Simulation summary

## InGaZnO₄ in the amorphous state, 14 O atoms (those within 4 Å of the defect) at an O vacancy (charge +2; the missing O was bonded to 1 In, 1 Ga and 1 Zn; nearest metals In at 2.1 Å, Ga at 2.3 Å, Zn at 2.4 Å, In at 3.0 Å and In at 3.4 Å)
r²SCAN results
remark: not checked against measurements; a learned potential made the glass; without the cell's charged background, about 0.2 eV higher per unit of positive charge
mean O 1s ΔBE (initial state, same atoms, defective minus defect-free): 0.30 eV

## acetic acid adsorbed on dried amorphous SiO2, with strained, exposed Si and 1.4 free OH per nm², coverage 0.69 per nm², intact
rev-vdW-DF2//r2SCAN+rVV10 results
remark: the same calculation in r2SCAN+rVV10 missed its lab check; one small patch, and a learned potential made the glass; the surface is metastable, as it has a lower form; at best metastable, as a reacted form is lower in r2SCAN+rVV10
ΔE_ads (negative means binding): -1.38 eV